## Cu2Sn [No. 129]
DFT (r2SCAN) results
B_0: 105 GPa

## parakeldyshite (Na2ZrSi2O7) [P-1], (001) surface
DFT (r2SCAN) results
surface energy per unit area: 1.01 J/m^2

## Hf2V2C3 [No. 12], H_i
DFT (r2SCAN) results
binding energy of a single interstitial H atom: 0.45 eV
V(host + one H atom) − V(host): 1.3 Å³
H-induced change in net cell magnetic moment (one atom added): 0.00 μ_B

## GeSiS4 [No. 82], B_i
DFT (r2SCAN) results
remark: with the framework broken
binding energy of a single interstitial B atom: -1.53 eV